Calculated properties

Task: estimate the r2SCAN molecular dynamics result for a lattice Si atom given an initial recoil energy in SiC (space group P63mc) (4H polytype, on one of the polytype's inequivalent sites, bonded to 4 C, 192-atom cell at 0 K, kicked along [0.83 -1 0.17 -0.06], 51° from pointing at a bonded neighbour, on a line that passes 0.6 Å from the C atom 3.6 Å ahead) (remark: not checked against measurements).
Answer: energy stored in the relaxed damage (after a recoil of 51.4 eV) 10.58 eV

Task: estimate the r2SCAN on r2SCAN+rVV10 geometries result for a surface O atom (bonded to Ga, Zn and In, and to Al of the adsorbate; 1.7 Å below the adsorbate-free surface's top heavy atom) beside intact adsorbed AlCl3 on clean amorphous InGaZnO4 surface (coverage 0.86 per nm²) (remark: one small patch, and a learned potential made the glass).
Answer: Bader charge of O (ground state) -1.42 e and Bader charge of O (with the core hole, counting its charge) -0.87 e

Q: What does PBE0-D3(BJ) on r2SCAN+rVV10 geometries give for the reaction Y-O + H2O → Y-OH + H-O of one molecule with one Y-O bond in glassy Y2O3 (at one 2.18 Å bond picked as typical, with the attacked Y bonded to 6 O, and the leaving O to 5 Y at angles of 85°, 103°, 118° and 150° to the bond) (remark: a learned potential made the glass)?
A: The calculated gap of the cell at Γ (before the molecule comes) is 6.05 eV.

Task: estimate the DD-PBE0 on HSE06 geometries result for a vacancy on the O sublattice next to a vacancy on the Si sublattice in sinoite (Si2N2O) (charge -1, spin 1/2, about C1 symmetry).
Answer: net spin on all the N atoms 0.97 electrons, net spin on all the O atoms 0.00 electrons and net spin on all the Si atoms 0.03 electrons

Task: estimate the r2SCAN-D4//ωB97X-D3(BJ) result for the gas-phase ion-pair formation e⁻ + AlMe(SiMe3) → Al(SiMe3)⁺ + CH3⁻ + e⁻ (remark: not checked against measurements).
Answer: thermochemical threshold energy at 0 K 8.82 eV

Task: estimate the r²SCAN result for an O atom (bonded to 1 In, 1 Ga and 1 Zn; 2.68 Å from the defect) at interstitial H (charge -1; as H on metal; nearest metals Zn at 1.6 Å, In at 2.1 Å, In at 2.9 Å, In at 3.0 Å and In at 3.1 Å) in amorphous multicomponent oxide with In, Ga and Zn cations in a mole ratio of 4:2:3 (remark: such values missed their lab check; a learned potential made the glass; usually not the lowest form at this charge).
Answer: quadrupole coupling C_Q of ¹⁷O 4.57 MHz and field-gradient asymmetry η 0.42

Task: estimate the optB88-vdW//rev-vdW-DF2 result for the dissociation of adsorbed TiBr3 into adsorbed TiBr2 and Br on the N/Ti-terminated TiN(100) surface (remark: this method puts whole depositions too far uphill).
Answer: reaction energy (each species adsorbed separately) 0.43 eV

Task: estimate the r2SCAN+rVV10 result for one Ar atom in hydrogen-containing amorphous carbon (36 at.% H, cell formula C96H54) (at one cell's lowest site, centred 2.8 Å from the nearest atom of the undisturbed glass, closest contact Ar to H 2.80 Å, at rest) (remark: the glass is a bond-switching model).
Answer: harmonic wavenumber of the guest with the glass held still (highest mode) 70 cm-1, harmonic wavenumber of the guest with the glass held still (2nd highest mode) 50 cm-1 and harmonic wavenumber of the guest with the glass held still (3rd highest mode) 40 cm-1

Q: What does transition-state theory on ωB97M-V//r2SCAN+rVV10 give for (dimethylamino)trimethylsilane adsorbed on hydroxylated monoclinic ZrO2(-111) with 4.5 bridging OH nm⁻² (1.33 nm² cell) (remark: not checked against measurements; includes a rearrangement of the surface)?
A: The Arrhenius activation energy of molecular desorption (250 °C) is 1.09 eV, the log10 of the rate constant of molecular desorption in s⁻¹ (150 °C) is 6.0, the log10 of the rate constant of molecular desorption in s⁻¹ (250 °C) is 8.5, the log10 of the rate constant of molecular desorption in s⁻¹ (350 °C) is 10.2 and the log10 of the rate constant of molecular desorption in s⁻¹ (450 °C) is 11.4.

Q: What does PBE0-D3(BJ)//ωB97X-D3(BJ) give for the gas-phase reaction e + Hf(OH) → OH⁺ + Hf + 2e (remark: not checked against measurements; an atom's spin-orbit lowering may be too small)?
A: The thermochemical threshold energy at 0 K is 18.51 eV.

Q: What does harmonic transition-state theory on r2SCAN+rVV10//rev-vdW-DF2 give for the elementary step SiBrCl* → SiCl* + Br* on the Si-terminated (210) surface of HfSi (cell with b < c < a) (remark: the same calculation in rev-vdW-DF2 missed its lab check on barriers)?
A: The log10 of the forward rate constant in s⁻¹ (200 °C) is 11.1, the log10 of the forward rate constant in s⁻¹ (300 °C) is 11.4, the log10 of the forward rate constant in s⁻¹ (400 °C) is 11.6 and the log10 of the backward rate constant in s⁻¹ (300 °C, per site at unit coverages) is 9.2.

Task: estimate the r2SCAN+rVV10 result for single Pd atom on suspended 1H-MoS2 monolayer with a 21.8° 5-7 tilt grain boundary having S-S bonds (at the transition state for passing through).
Answer: deformation energy of the sheet 1.67 eV